crystal, space group, case, method, remark, result, expt.
monoclinic Sb8Te5S7, "Pm, no. 6", -, PBE+D3(BJ), -, theoretical density 5.623 g cm⁻³; mean NN distance 2.649 Å; unit-cell edge length a 11.21 Å; lattice constant b 4.001 Å; c-axis length 12.09 Å; conventional unit-cell parameter β 91.07 °, -
Zr3VC4, Pm-3m, "Mo substituting for V, 1 in 4", r2SCAN, -, unit-cell edge length a 4.602 Å; avg. dopant–NN distance (6 neighbors) 2.313 Å; volume change per atom 0.284 %, -
C38-type manganese aluminum germanide, -, "(100) facet, 3.8 Å film", LDA, doubtful: it includes the strain energy of another functional's geometry, surface energy σ 1.88 J/m2, -
rhombohedral GeSb2STe3, "R3m, no. 160", "I substitutional on S, 1 in 4", rev-vdW-DF2, -, computed maximum bandgap in the neighbourhood of the Fermi energy 0.285 eV; computed energy of the lowest unoccupied state relative to the highest occupied state 0.000 eV, -
NbMoS3Se, P3m1, "Br substituting for S (site 2 of 3), 1 in 12", PBE+D3(BJ), -, density of states within about 0.4 eV of the Fermi energy 0.347 states/eV per atom, -
monoclinic Ti2SiGe, "C2/m, no. 12", -, WC, -, density of states within about 0.2 eV of the Fermi energy 0.544 states/eV per atom; mean Fermi speed 3.365 10⁵ m/s, -
B1 magnesia, -, "(110) facet, 9.0 Å film", LDA (VWN), doubtful: it includes the strain energy of another functional's geometry, surface energy σ 2.45 J/m2, MgO (Fm-3m): surface energy 1.2 J/m² (298 K)
W2Mo2SeS3Te4, -, isolated sheet, r2SCAN, -, formation energy from the elements -0.46 eV/atom, -